Calculated properties

* Hf2MoS6, sheet: DFT (PBEsol) workfunction 5.7 eV
* MoReS4, 2D sheet, uniaxial Δa/a0 = +1%, with a the shortest lattice vector: r2SCAN meta-GGA workfunction 4.5 eV
* NbWS2Se2, 2D sheet: revPBE (remark: doubtful) workfunction 5.3 eV
* SnPtTe4, 2D sheet: DFT (PBEsol) workfunction 4.7 eV
* V3GeSe8, 2D sheet: revPBE workfunction 5.2 eV
* ZrSnSe4, 2D sheet, in-plane uniaxial ε = +2%, ⊥ shortest lattice translation, other dimensions kept constant: optB88-vdW workfunction 6.3 eV
* Ta3Se4S2, 2D sheet: SCAN workfunction 4.9 eV
* FeS, 2D sheet: DFT (PBE) workfunction 4.9 eV